Task: estimate the r2SCAN result for Ni on the Zn site (Ni$_{\mathrm{Zn}}$) in trirutile O$_{6}$Ta$_{2}$Zn (1 out of 4).
Answer: energy of substitution 0.83 eV

Q: What does PBEsol give for Cu substituting for Cd in Mg3CdSe4 (P-43m) (1 in 8)?
A: The energy of substitution is 1.90 eV.

Task: estimate the PET-OMat-S (machine-learned potential) result for Cr substituting for Hg in zinc-blende HgSe (F-43m) (1 in 16).
Answer: energy of substitution 0.22 eV

Q: What does rVV10 give for Sn on the W site (Sn$_{\mathrm{W}}$) in 2H-S$_{2}$W (P6$_{3}$/mmc, no. 194) (1 out of 8)?
A: The energy of substitution is 4.97 eV.

Task: estimate the r2SCAN+SOC result for In substituting for Au in TiAu4 (C2/m) (1 in 24) (remark: doubtful: it includes the strain energy of another functional's geometry).
Answer: energy of substitution 0.72 eV

Task: estimate the PET-MAD-S 1.6 (machine-learned potential) result for Mg on the Ag site (Mg$_{\mathrm{Ag}}$) in AgPt$_{6}$Sn (P4/mmm, no. 123) (1 out of 4).
Answer: energy of substitution -2.37 eV

Q: What does r2SCAN give for Zn on the Cu site (Zn$_{\mathrm{Cu}}$) in Cu$_{2}$GeHgS$_{2}$Te$_{2}$ (Fmm2, no. 42) (1 out of 8)?
A: The energy of substitution is -0.22 eV.

Q: What does SevenNet-l3i5 (machine-learned potential) give for Ir on the Pt site (Ir$_{\mathrm{Pt}}$) in Mg$_{6}$PtRh$_{2}$ (P-3m1, no. 164) (1 out of 4)?
A: The energy of substitution is 1.24 eV.

Task: estimate the r2SCAN result for Au on the Cu site (Au$_{\mathrm{Cu}}$) in Al$_{3}$Cu$_{2}$Ni (P4/mmm, no. 123) (1 out of 8).
Answer: energy of substitution 0.07 eV

Q: What does PET-OMAD-S (machine-learned potential) give for Al on the Sn site (Al$_{\mathrm{Sn}}$) in LaPt$_{3}$Sn (P2, no. 3) (1 out of 6)?
A: The energy of substitution is -0.52 eV.

Q: What does PET-OMAD-S (machine-learned potential) give for Cu substituting for Zn in TaRh2Zn (I4/mmm) (1 in 8)?
A: The energy of substitution is 0.46 eV.

Q: What does PBEsol give for Zr on the Y site (Zr$_{\mathrm{Y}}$) in AuSiY (P6$_{3}$mc, no. 186) (1 out of 8)?
A: The energy of substitution is 0.98 eV.

Q: What does PET-MAD-S 1.6 (machine-learned potential) give for Ga on the Si site (Ga$_{\mathrm{Si}}$) (6-fold site) in Ni$_{4}$Sc$_{2}$Si$_{4}$Zr (Immm, no. 71) (1 out of 16)?
A: The energy of substitution is 0.74 eV.

Task: estimate the r2SCAN result for Nb on the Si site (Nb$_{\mathrm{Si}}$) in Mn5Si3-type Si$_{3}$Y$_{5}$ (1 out of 12).
Answer: energy of substitution 3.76 eV

Task: estimate the r2SCAN result for As on the Te site (As$_{\mathrm{Te}}$) (site 5 of 5) in ordered Mg$_{0.2}$Cd$_{0.8}$Te (R3m, no. 160) (1 out of 20).
Answer: energy of substitution 1.78 eV

Q: What does vdW-DF2 give for Gd substituting for Ti (6-fold site) in TiO (P-62m) (1 in 18) (remark: doubtful: it includes the strain energy of another functional's geometry)?
A: The energy of substitution is 0.41 eV.